Calculated properties

| Formula | Space group | Functional | Formation energy per atom [eV per atom] |
|---|---|---|---|
| intermetallic YTi2Ga2 | I4/mmm | r²SCAN | -0.52 |